Compound  Symmetry  Functional  Mean atomic volume [Å3/atom]
WMnFe  Imma, no. 74  r2SCAN meta-GGA  12.8